Simulation summary

compound	space group	functional	result
Hf3C2P	P6_3/mmc	DFT-r2SCAN	DOS at E_F 0.22 per eV per atom
MgIn2HfO6	R3	DFT-r2SCAN	splitting of the top two valence bands 0.00 eV